Calculated properties

Crystal	Space group	Case	Method	Result
YZr2TaSnC3	P63mc	(10-10) surface	r2SCAN meta-GGA	work function Φ 3.29 eV
CrZn<sub>4</sub>ON<sub>4</sub>	I-4	-	HSE06 hybrid DFT	calculated bandgap 2.28 eV